DFT results

* CuHgF5 [P-1]: DFT (PBEsol) a 3.792 Å, lattice parameter b 5.339 Å, unit-cell edge length c 5.476 Å
* thortveitite-type In2Ge2O7 [C2/m], Cd substituting for Ge, 1 in 6: hybrid DFT (HSE06) a 6.483 Å, lattice parameter b 9.170 Å, unit-cell edge length c 5.050 Å, ⟨dNN⟩ (dopant site, 4-fold coordination) 2.114 Å, atomic volume change ΔΩ/Ω0 2.803 %
* pyrite-type GeN2 [Pa-3], gold at the germanium position (AuGe), 1 in every 8 substituted: DFT (r2SCAN) a 4.738 Å, ⟨dNN⟩ (dopant site, 6-fold coordination) 2.135 Å, atomic volume change ΔΩ/Ω0 3.564 %
* NiAuZn3 [P2_1/m]: DFT (r2SCAN) a 5.982 Å, lattice parameter b 3.683 Å, unit-cell edge length c 6.247 Å, density ρ 10.92 g/cm^3, nearest-neighbor distance averaged over all atoms 2.563 Å, interaxial angle β in the conventional cell 93.25 °